Simulation summary

α-cristobalite SiO2(101) with 4.9 single silanols per nm², band of the bend of OH bonded to Si (the higher in wavenumber of 2 such; one mode per cell) at the reacting site after the step O-HfBr3* + H2O → O-HfBr2(OH)* + HBr (earlier: HfBr4 binds at O-H and loses Br as HBr), 1.6 nm² cell by DFT (PBEsol) (remark: not checked against measurements; the product may have lower forms; rough, from few k-points) -> IIR per cell (in-plane, x + y) 82 km/mol